Computed values

tetragonal Cd2GeSiSb4 in I-4, tetragonal (at 3 GPa) was studied in r²SCAN, where its frequency of the lowest Γ-point optical mode (negative values denote imaginary frequencies) equals 30.40 1/cm. rhombohedral SrCoF6 in R-3m, rhombohedral (uniaxial ε_[1-100] = +2.25%, ε⊥ = 0) was studied in PET-OMat-S (machine-learned potential), where its frequency of the lowest Γ-point optical mode (negative values denote imaginary frequencies) equals -37.80 1/cm.